Within r²SCAN ΔSCF on r²SCAN+rVV10 geometries, a Br atom (bonded to Si, and to Hf of the surface; one of 2 alike) of intact adsorbed SiBr4 on surface-hydroxylated m-HfO2(-111) (2.3 OH_t and 2.3 OH_br per nm²) (θ = 0.76 nm⁻²) (remark: its lab check passed, but had no case like this; partly dissociated, with a bond stretched by over 18%; at best metastable, as a reacted form is lower) is found to have a BE(Br 3d5/2) relative to E_vac of the surface prior to adsorption (single-line experimental calibration) of 74.09 eV.
A surface Br atom (bonded to Ga of the adsorbate; 2.7 Å above the adsorbate-free surface's top heavy atom) beside reacted GaMe3 (split into C2H6BrGa (with Br from the slab, with no bond to the surface) and CH3 (on Si)) on Br-terminated Si(100)-(2×1) (one Br per dimer atom) (θ = 0.85 nm⁻²) was studied in r²SCAN ΔSCF on r²SCAN+rVV10 geometries (remark: its lab check passed, but had no case like this; other products may be lower), where its BE(Br 3d5/2) relative to E_vac of the surface prior to adsorption (single-line experimental calibration) equals 74.02 eV.
Within r²SCAN ΔSCF on HSE06 geometries, an added Br atom (bonded to 1 Si at 2.25 Å; 0.5 Å into the amorphous SiO2 from the Si0.75Ge0.25/SiO2 interface at the channel's upper face) at a Si dangling bond (backed by one Ge, one O and one Si) with added Br (charge 0; 0.2 Å into the Si0.75Ge0.25 from the Si0.75Ge0.25/SiO2 interface at the channel's upper face) in a stack of HfO2/SiO2 on Si0.75Ge0.25(001) strained to Si (remark: atoms' shifts narrowly missed their lab check; one small model of the interface; the alloy is an ordered stand-in) is found to have a Br 3d5/2 BE referenced to the Si0.75Ge0.25 VBM (calibrated to a single experimental peak) of 69.08 eV.